According to kinetic Monte Carlo on BEEF-vdW (VASP), O on Os(0001) exposed to 100 L O2 at 300 K has an oxygen surface coverage of 0.67 ML.
At the r2SCAN (our DFT code, on a learned potential's structure, mesh ang: 28, transmission mesh ang: 180) level, a (20-21) grain boundary in ruthenium doped interstitially with carbon at position 1 shows a specific resistance γR of 0.542 fΩ m².